{"compound": "an O vacancy near the interface of amorphous Al2O3 on amorphous InGaZn4O7", "system": "3.8 Å into the amorphous InGaZn4O7 from interface 2, at a site bonded to 1 Ga + 1 In + 1 Zn", "method": "r²SCAN", "remark": "one site in one model; the glass itself may hold the carrier; the defect moves or rebonds away from this site; a nearby site is lower; a lower state of another sort isn't counted; not converged with the cell's size; a lower structure may be missing; the same calculation in HSE06 missed its lab check", "E_t − E_v (+2/0), a-InGaZn₄O₇ [eV]": 0.77}
{"compound": "O interstitial near the amorphous HfO₂/amorphous InGaZn₄O₇ interface", "system": "site in a-HfO₂ at 1.2 Å from interface no. 1, bound to 2 O in the +2 state and to 2 Hf plus 1 Zn in the -2 state", "method": "r²SCAN", "remark": "one site in one model; a metastable level in HSE06; the glass itself may hold the carrier; its depth differs with its charge; the same calculation in HSE06 missed its lab check", "E_t − E_v (+2/+1), a-InGaZn₄O₇ [eV]": 0.52}